First-principles data

## HfF₄(1̄11), reaction Hf* + 4 F* → Hf vacancy + HfF4(g) at a top Hf atom (originally bonded to 6 F), A = 1.78 nm² per surface cell
ωB97M-V//r2SCAN+rVV10 results
remark: not checked against measurements
desorption energy of the etch product: 2.95 eV

## clean (100) surface of CoO, reaction Co(acnac)2* + 2 H* (on O) → Co vacancy holding 2 H + Co(acnac)2(g) (acnac = 4-iminopent-2-en-2-olate) at a top Co atom (originally bonded to 5 O), A = 1.42 nm² per surface cell
rev-vdW-DF2//r2SCAN+rVV10 results
remark: not checked against measurements; a structure isn't fully relaxed; another spin state is close in energy; its electronic state is in doubt
desorption energy of the etch product: 1.39 eV

## α-AlF₃(011̄2) at the hexacoordinated surface site, reaction Al(CH3CN)* + 3 F* → Al vacancy + AlF3(CH3CN)(g) at a top Al atom (originally bonded to 6 F), A = 1.92 nm² per surface cell
RPBE//r2SCAN+rVV10 results
remark: not checked against measurements; a state may be metastable
desorption energy of the etch product: 2.93 eV

## fluorinated (1̄11) facet of m-HfO₂ carrying 18.3 F per square nanometre, reaction HfH3* + F* → Hf vacancy + HfH3F(g) at a top Hf atom (originally bonded to 6 F; already out on the surface, 6.3 Å from its lattice site), 1.31 nm² supercell with the surface rebuilt
RPBE//r2SCAN+rVV10 results
remark: not checked against measurements; includes a rearrangement of the surface; the surface has many rebuilt forms, and lower ones may exist; the surface is metastable, as it has a lower form
desorption energy of the etch product: 0.86 eV

## BaF2(111), reaction Ba(NH3)2* + 2 F* → Ba vacancy + BaF2(NH3)2(g) at a top Ba atom (originally bonded to 7 F), 1.48 nm² cell
rev-vdW-DF2//r2SCAN+rVV10 results
remark: not checked against measurements
desorption energy of the etch product: 4.99 eV

## (111)-oriented bixbyite Y₂O₃ with a clean surface, reaction YCl3(PMe3)2* + 3 H* (on O) → Y vacancy holding 3 H + YCl3(PMe3)2(g) at a top Y atom (originally bonded to 5 O), A = 1.94 nm² per surface cell
RPBE//r2SCAN+rVV10 results
remark: not checked against measurements; a state may be metastable
desorption energy of the etch product: 2.47 eV

## β-ZrF₄(100) bearing one additional ZrF₄ unit, reaction Zr(THF)* + 4 F* → ZrF4(THF)(g) at the added Zr atom (originally bonded to 6 F), A = 1.54 nm² per surface cell
r2SCAN+rVV10 results
remark: not checked against measurements
desorption energy of the etch product: 2.54 eV

## a-GaF₃, reaction Ga(NH3)* + 3 F* → Ga vacancy + GaF3(NH3)(g) at a top Ga atom (originally bonded to 5 F), A = 1.39 nm² per surface cell
ωB97M-V//r2SCAN+rVV10 results
remark: not checked against measurements; one site of one small amorphous model
desorption energy of the etch product: 2.91 eV